{"formula": "orthorhombic BaTi2O5 (BT2)", "sg": "Pnma", "xc": "r2SCAN+U", "bulk modulus K [GPa]": 111}